First-principles data

amorphous form of InGaZnO<sub>4</sub>, Ga atom (with a share of the trapped electrons; neighbours O at 1.83, 1.86 and 1.87 Å; nearest metal In at 2.75 Å; 1.43 Å from the defect) at an O vacancy holding one H (charge -1; as H on metal; the missing O was bonded to 1 In, 1 Ga and 1 Zn; nearest metals Ga at 1.4 Å, In at 1.7 Å, Zn at 2.2 Å, Zn at 3.3 Å and In at 3.5 Å)
functional: HSE06 on r2SCAN geometries
remark: such values missed their lab check; a learned potential made the glass; metals trap two of the electrons, and in HSE06 such forms are almost never as stable as charge +1
quadrupole coupling C_Q of ⁷¹Ga: -12.5 MHz
field-gradient asymmetry η: 0.43